{"compound": "gallium on the arsenic site near the interface of Al₂O₃ on cation-terminated In₀.₅Ga₀.₅As(001)", "system": "depth 2.6 Å into In₀.₅Ga₀.₅As from interface 1 (top cation-terminated In₀.₅Ga₀.₅As(001)/Al₂O₃ interface), bonded to 2 Ga and 2 In", "method": "HISS", "remark": "one site in one model; includes a wider rearrangement of the stack; not converged with the cell's size; its depth differs with its charge; the same calculation in HSE06 missed its lab check", "effective correlation energy U_eff at charge state +1 [eV]": -1.00, "effective correlation energy U_eff at charge state 0 [eV]": 1.73}